First-principles data

We ran r2SCAN on an O atom (bonded to 1 In, 1 Ga and 1 Zn; to 2 In, 1 Ga and 1 Zn without the defect; 2.63 Å from the defect) at an O vacancy (charge +2; the missing O was bonded to 1 In, 1 Ga and 2 Zn; nearest metals In at 2.4 Å, Zn at 2.4 Å, Ga at 2.6 Å, Zn at 3.0 Å and Zn at 3.2 Å) in a-InGaZnO$_{4}$ (cooling rate 270 K/ps) (remark: not checked against measurements; a learned potential made the glass; without the cell's charged background, about 0.2 eV higher per unit of positive charge; with the core hole its sign may differ) and found that its initial-state ΔBE(O 1s) vs. the O mean in the defect-free film is -0.48 eV and its change in the atom's initial-state O 1s binding energy on introducing the defect is 0.19 eV.
When an O atom (bonded to 4 Ga; to 3 Ga without the defect; 3.78 Å from the defect) at interstitial H (charge -1; as a hydroxyl; nearest metals Ga at 2.2 Å, Ga at 2.7 Å, Ga at 3.0 Å, Ga at 3.2 Å and Ga at 3.3 Å) in amorphous-phase Ga$_{2}$O$_{3}$ is calculated with r2SCAN (remark: not checked against measurements; a learned potential made the glass; metals trap two of the electrons, and in HSE06 such forms are almost never as stable as charge +1; includes a lasting rearrangement of the glass; without the cell's charged background, about 0.2 eV higher per unit of positive charge; with the core hole its sign may differ), the initial-state ΔBE(O 1s) vs. the O mean in the defect-free film is -0.84 eV and the change in the atom's initial-state O 1s binding energy on introducing the defect is -0.74 eV.
We ran r2SCAN on an O atom (bonded to 2 In and 2 Ga; to 2 In and 1 Ga without the defect; 3.00 Å from the defect) at an O vacancy holding one H (charge -1; as H on metal; the missing O was bonded to 2 Ga and 1 Zn; nearest metals Ga at 1.7 Å, Ga at 1.9 Å, Zn at 2.4 Å, Ga at 2.6 Å and Ga at 3.7 Å) in amorphous oxide with a metal composition of In:Ga:Zn = 2:1:1 (remark: not checked against measurements; a learned potential made the glass; the structure isn't a minimum in HSE06; metals trap two of the electrons, and in HSE06 such forms are almost never as stable as charge +1; without the cell's charged background, about 0.2 eV higher per unit of positive charge; with the core hole its sign may differ) and found that its initial-state ΔBE(O 1s) vs. the O mean in the defect-free film is -0.17 eV and its change in the atom's initial-state O 1s binding energy on introducing the defect is 0.15 eV.
We ran r2SCAN on an O atom (bonded to 2 In, 1 Ga and 1 Zn; 3.21 Å from the defect) at interstitial H (charge -1; as H on metal; nearest metals Zn at 1.8 Å, In at 1.8 Å, Ga at 2.5 Å, Ga at 3.1 Å and In at 3.2 Å) in amorphous In-Ga-Zn oxide (In:Ga:Zn = 2:2:1) (remark: not checked against measurements; a learned potential made the glass; usually not the lowest form at this charge; without the cell's charged background, about 0.2 eV higher per unit of positive charge; with the core hole its sign may differ) and found that its initial-state ΔBE(O 1s) vs. the O mean in the defect-free film is 0.06 eV and its change in the atom's initial-state O 1s binding energy on introducing the defect is -0.09 eV.
When an O atom (bonded to 2 Ga and 1 Zn; 3.40 Å from the defect) at an O vacancy (charge 0; the missing O was bonded to 1 In, 1 Ga and 1 Zn; nearest metals Zn at 1.7 Å, In at 2.0 Å, Ga at 2.6 Å, Zn at 3.2 Å and Ga at 3.6 Å) in amorphous oxide with a metal composition of In:Ga:Zn = 1:3:2 is calculated with r2SCAN (remark: not checked against measurements; a learned potential made the glass; with the core hole its sign may differ), the initial-state ΔBE(O 1s) vs. the O mean in the defect-free film is -0.51 eV and the change in the atom's initial-state O 1s binding energy on introducing the defect is 0.04 eV.
We ran r2SCAN on an O atom (bonded to 4 In; 3.85 Å from the defect) at interstitial H (charge -1; as H on metal; nearest metals In at 1.8 Å, In at 2.0 Å, Ga at 2.8 Å, In at 3.0 Å and Ga at 3.7 Å) in non-crystalline In-Ga oxide of metal composition In:Ga = 3:1 (remark: not checked against measurements; a learned potential made the glass; usually not the lowest form at this charge; without the cell's charged background, about 0.2 eV higher per unit of positive charge; with the core hole its sign may differ) and found that its initial-state ΔBE(O 1s) vs. the O mean in the defect-free film is 0.00 eV and its change in the atom's initial-state O 1s binding energy on introducing the defect is -0.09 eV.
We ran r2SCAN on an O atom (bonded to 1 In and 2 Ga; 3.07 Å from the defect) at an O vacancy (charge 0; the missing O was bonded to 1 In and 2 Ga; nearest metals In at 1.6 Å, Ga at 1.7 Å, Ga at 2.1 Å, Ga at 3.5 Å and Ga at 3.7 Å) in amorphous oxide with a metal composition of In:Ga:Zn = 1:2:1 (remark: not checked against measurements; a learned potential made the glass; with the core hole its sign may differ) and found that its initial-state ΔBE(O 1s) vs. the O mean in the defect-free film is -0.10 eV and its change in the atom's initial-state O 1s binding energy on introducing the defect is -0.30 eV.
We ran r2SCAN on an O atom (bonded to 1 Ga and 3 Zn; 3.66 Å from the defect) at an O vacancy (charge +2; the missing O was bonded to 1 In, 1 Ga and 2 Zn; nearest metals Ga at 2.0 Å, Zn at 2.1 Å, Zn at 2.6 Å, In at 2.7 Å and Zn at 3.2 Å) in amorphous oxide with a metal composition of In:Ga:Zn = 1:1:4 (remark: not checked against measurements; a learned potential made the glass; includes a lasting rearrangement of the glass; without the cell's charged background, about 0.2 eV higher per unit of positive charge; with the core hole its sign may differ) and found that its initial-state ΔBE(O 1s) vs. the O mean in the defect-free film is 0.66 eV and its change in the atom's initial-state O 1s binding energy on introducing the defect is 0.13 eV.
We ran r2SCAN on an O atom (bonded to 3 In and 1 Zn; 2.90 Å from the defect) at an O vacancy (charge 0; the missing O was bonded to 3 In and 1 Zn; nearest metals In at 2.0 Å, In at 2.4 Å, Zn at 2.6 Å, In at 2.8 Å and Zn at 3.4 Å) in non-crystalline In-Zn oxide of metal composition In:Zn = 1:1 (remark: not checked against measurements; a learned potential made the glass; with the core hole its sign may differ) and found that its initial-state ΔBE(O 1s) vs. the O mean in the defect-free film is 0.20 eV and its change in the atom's initial-state O 1s binding energy on introducing the defect is -0.12 eV.
We ran r2SCAN on an O atom (bonded to 1 In and 2 Ga; to 1 In and 3 Ga without the defect; 3.29 Å from the defect) at interstitial H (charge +1; as a hydroxyl; nearest metals Ga at 2.4 Å, Ga at 2.5 Å, Ga at 2.6 Å, Ga at 2.6 Å and In at 2.7 Å) in amorphous In-Ga-Zn oxide (In:Ga:Zn = 1:4:1) (remark: not checked against measurements; a learned potential made the glass; without the cell's charged background, about 0.2 eV higher per unit of positive charge; with the core hole its sign may differ) and found that its initial-state ΔBE(O 1s) vs. the O mean in the defect-free film is 0.57 eV and its change in the atom's initial-state O 1s binding energy on introducing the defect is 0.07 eV.
When an O atom (bonded to 3 Ga; 2.86 Å from the defect) at an O vacancy holding one H (charge +1; as H on metal; the missing O was bonded to 1 In and 3 Ga; nearest metals Ga at 2.0 Å, In at 2.3 Å, Ga at 2.4 Å, Ga at 2.9 Å and In at 3.6 Å) in amorphous In-Ga oxide (In:Ga = 1:5) is calculated with r2SCAN (remark: not checked against measurements; a learned potential made the glass; without the cell's charged background, about 0.2 eV higher per unit of positive charge; with the core hole its sign may differ), the initial-state ΔBE(O 1s) vs. the O mean in the defect-free film is 0.42 eV and the change in the atom's initial-state O 1s binding energy on introducing the defect is 0.32 eV.
When an O atom (bonded to 1 In, 1 Ga and 1 Zn; 1.96 Å from the defect) at interstitial H (charge +1; as a hydroxyl; nearest metals In at 2.4 Å, In at 2.6 Å, In at 2.7 Å, Zn at 2.7 Å and In at 3.1 Å) in amorphous oxide with a metal composition of In:Ga:Zn = 4:1:1 is calculated with r2SCAN (remark: not checked against measurements; a learned potential made the glass; without the cell's charged background, about 0.2 eV higher per unit of positive charge; with the core hole its sign may differ), the initial-state ΔBE(O 1s) vs. the O mean in the defect-free film is 0.28 eV and the change in the atom's initial-state O 1s binding energy on introducing the defect is 0.25 eV.
We ran r2SCAN on an O atom (bonded to 1 In and 3 Zn; 2.74 Å from the defect) at an O vacancy holding one H (charge +1; as H on metal; the missing O was bonded to 1 In and 3 Zn; nearest metals In at 1.9 Å, Zn at 2.0 Å, Zn at 2.0 Å, Zn at 2.3 Å and Zn at 3.4 Å) in non-crystalline In-Zn oxide of metal composition In:Zn = 1:3 (remark: not checked against measurements; a learned potential made the glass; includes a lasting rearrangement of the glass; without the cell's charged background, about 0.2 eV higher per unit of positive charge; with the core hole its sign may differ) and found that its initial-state ΔBE(O 1s) vs. the O mean in the defect-free film is -0.01 eV and its change in the atom's initial-state O 1s binding energy on introducing the defect is 0.01 eV.
We ran r2SCAN on an O atom (bonded to 2 In and 2 Zn; 3.92 Å from the defect) at interstitial H (charge -1; as a hydroxyl; nearest metals Zn at 2.3 Å, Zn at 2.4 Å, Zn at 2.5 Å, In at 2.8 Å and Zn at 3.0 Å) in amorphous In-Zn oxide (In:Zn = 1:2) (remark: not checked against measurements; a learned potential made the glass; metals trap two of the electrons, and in HSE06 such forms are almost never as stable as charge +1; without the cell's charged background, about 0.2 eV higher per unit of positive charge; with the core hole its sign may differ) and found that its initial-state ΔBE(O 1s) vs. the O mean in the defect-free film is 0.38 eV and its change in the atom's initial-state O 1s binding energy on introducing the defect is -0.05 eV.
When an O atom (bonded to 1 Ga and 2 Zn; to 1 Ga and 3 Zn without the defect; 2.71 Å from the defect) at an O vacancy (charge +2; the missing O was bonded to 1 Ga and 2 Zn; nearest metals Zn at 1.9 Å, Zn at 2.1 Å, Ga at 2.6 Å, Ga at 3.1 Å and Zn at 3.2 Å) in amorphous oxide with a metal composition of In:Ga:Zn = 1:1:2 is calculated with r2SCAN (remark: not checked against measurements; a learned potential made the glass; without the cell's charged background, about 0.2 eV higher per unit of positive charge; with the core hole its sign may differ), the initial-state ΔBE(O 1s) vs. the O mean in the defect-free film is 0.00 eV and the change in the atom's initial-state O 1s binding energy on introducing the defect is 0.15 eV.
When an O atom (bonded to 1 In, 1 Ga and 1 Zn; 2.67 Å from the defect) at interstitial H (charge -1; as H on metal; nearest metals Zn at 1.7 Å, Zn at 1.8 Å, In at 2.4 Å, In at 3.2 Å and Ga at 3.2 Å) in amorphous oxide with a metal composition of In:Ga:Zn = 4:2:3 is calculated with r2SCAN (remark: not checked against measurements; a learned potential made the glass; usually not the lowest form at this charge; includes a lasting rearrangement of the glass; without the cell's charged background, about 0.2 eV higher per unit of positive charge; with the core hole its sign may differ), the initial-state ΔBE(O 1s) vs. the O mean in the defect-free film is 0.01 eV and the change in the atom's initial-state O 1s binding energy on introducing the defect is -0.14 eV.
We ran r2SCAN on an O atom (bonded to 4 In; 3.74 Å from the defect) at an O vacancy (charge +2; the missing O was bonded to 4 In; nearest metals In at 2.0 Å, In at 2.4 Å, In at 2.5 Å, In at 2.7 Å and In at 3.2 Å) in amorphous-phase In$_{2}$O$_{3}$ (remark: not checked against measurements; a learned potential made the glass; includes a lasting rearrangement of the glass; without the cell's charged background, about 0.2 eV higher per unit of positive charge; with the core hole its sign may differ) and found that its initial-state ΔBE(O 1s) vs. the O mean in the defect-free film is 0.13 eV and its change in the atom's initial-state O 1s binding energy on introducing the defect is 0.27 eV.